* monoclinic hafnium oxide, V_O-F_O, on the O site with 4 Hf neighbours at a mean 2.20 Å and the O site with 3 Hf neighbours at a mean 2.08 Å, net spin 1 μB at charge +2 and 0 μB at charge +1, in a metastable form at charge +2: HISS (remark: the pair isn't bound at some charges; such barriers missed their lab check, and real ones can be far lower) classical barrier for electron capture at charge state +2 (configuration-coordinate diagram) 0.55 eV, Eb (Marcus), electron capture, q = +2 0.51 eV